Simulation summary

Hartree-Fock predicts that NaCuIn2Se4 [C2, No. 5] (remark: doubtful: it includes the strain energy of another functional's geometry) has an energy relative to the ordered I-42m structure of -13.18 meV per atom.
HSE06 gives In4AsSb3 [Amm2, No. 38] (remark: doubtful: it includes the strain energy of another functional's geometry) an energy relative to the ordered I-42m structure of 6.507 meV per atom.
BEEF-vdW predicts that PdSn3P4 [Pmm2, No. 25] (remark: doubtful: it includes the strain energy of another functional's geometry) has an energy relative to the ordered I-42m structure of 39.06 meV per atom.
PET-OMat-S (machine-learned potential) predicts that HfTi2Pt4Sb4 [C2, No. 5] has an energy relative to the ordered I-42m structure of -2.430 meV per atom.
CAM-B3LYP gives MgIn2SnAs4 [C2, No. 5] (remark: doubtful: it includes the strain energy of another functional's geometry) an energy relative to the ordered I-42m structure of 5.961 meV per atom.
r2SCAN gives Cu2GaAlS4 [C2] an energy relative to the ordered I-42m structure of -11.68 meV per atom.
LAK gives Cu2ZnSiTe4 [P1, No. 1] (remark: doubtful: it includes the strain energy of another functional's geometry) an energy relative to the ordered I-42m structure of 5.022 meV per atom.
PBEsol gives CdHg3S4 [Pmm2, No. 25] an energy relative to the ordered I-42m structure of -0.391 meV per atom.
PET-MAD-S 1.6 (machine-learned potential) gives Mg2CuGaSe4 [C2, No. 5] an energy relative to the ordered I-42m structure of -4.073 meV per atom.
r2SCAN gives MgCd3Te4 [Amm2, No. 38] an energy relative to the ordered I-42m structure of -0.008 meV per atom.
PET-OMAD-S (machine-learned potential) predicts that MgGa2SiAs4 [Ama2, No. 40] has an energy relative to the ordered I-42m structure of 36.95 meV per atom.
SevenNet-l3i5 (machine-learned potential) predicts that MgHg3Se4 [Pmm2, No. 25] has an energy relative to the ordered I-42m structure of -4.154 meV per atom.
WC gives Cu2CdSnS4 [C2, No. 5] (remark: doubtful: it includes the strain energy of another functional's geometry) an energy relative to the ordered I-42m structure of 1.350 meV per atom.
r2SCAN gives Ag2ZnSnS4 [Aem2] (remark: doubtful: it includes the strain energy of another functional's geometry) an energy relative to the ordered I-42m structure of -3.726 meV per atom.
r2SCAN gives YLu3Cu4C4 [Amm2, No. 38] an energy relative to the ordered I-42m structure of 0.054 meV per atom.
PBE0 predicts that MgCu2TiTe4 [Amm2] (remark: doubtful: it includes the strain energy of another functional's geometry) has an energy relative to the ordered I-42m structure of 62.51 meV per atom.
LDA predicts that Rb2CsNbO4 [Ama2] (remark: doubtful: it includes the strain energy of another functional's geometry) has an energy relative to the ordered I-42m structure of 22.50 meV per atom.
HSE06 predicts that Cu2MgCl4 [Aem2] (remark: doubtful: it includes the strain energy of another functional's geometry) has an energy relative to the ordered I-42m structure of 20.12 meV per atom.
r2SCANh gives NaMg2InSe4 [Ama2, No. 40] (remark: doubtful: it includes the strain energy of another functional's geometry) an energy relative to the ordered I-42m structure of 24.87 meV per atom.
PBEsol gives AgCd2GaO4 [Aem2, No. 39] an energy relative to the ordered I-42m structure of 24.53 meV per atom.
B3LYP gives MgLi2SiS4 [P1] (remark: doubtful: it includes the strain energy of another functional's geometry) an energy relative to the ordered I-42m structure of 99.07 meV per atom.
PBEsol predicts that Cu2ZnZrSe4 [C2] has an energy relative to the ordered I-42m structure of -1.405 meV per atom.
LDA gives AgCd2AlSe4 [Amm2, No. 38] (remark: doubtful: it includes the strain energy of another functional's geometry) an energy relative to the ordered I-42m structure of 78.51 meV per atom.
LAK gives NaLi2MoO4 [P-421m, No. 113] (remark: doubtful: it includes the strain energy of another functional's geometry) an energy relative to the ordered I-42m structure of 457.2 meV per atom.